- InZn in P63/mmc: r2SCAN G-modulus 20.3 GPa, Young's modulus of elasticity 54.2 GPa, Poisson coefficient 0.34, density 7.10 g/cm3, bulk modulus B 55.0 GPa, universal anisotropy factor AU 3.0
- L21 Cu2InPr: r2SCAN G-modulus 30.7 GPa, Young's modulus of elasticity 82.1 GPa, Poisson coefficient 0.34, density 8.17 g/cm3, bulk modulus B 84.7 GPa, universal anisotropy factor AU 0.17
- CrMn2V in P4/mmm: r2SCAN G-modulus 85.1 GPa, Young's modulus of elasticity 197 GPa, Poisson coefficient 0.16, density 6.39 g/cm3, bulk modulus B 95.5 GPa, universal anisotropy factor AU 0.01
- Mg7Sb in Fm-3m: r2SCAN G-modulus 22.9 GPa, Young's modulus of elasticity 58.5 GPa, Poisson coefficient 0.28, density 2.68 g/cm3, bulk modulus B 43.5 GPa, universal anisotropy factor AU 0.03